Computed values

Tl<sub>2</sub>SCl<sub>6</sub> (#71) by HSE06 hybrid DFT => volume 27.5 Å³/atom
IrCu<sub>8</sub> (#139), -1.5% uniaxial strain along [110] by r2SCAN meta-GGA => volume 11.8 Å³/atom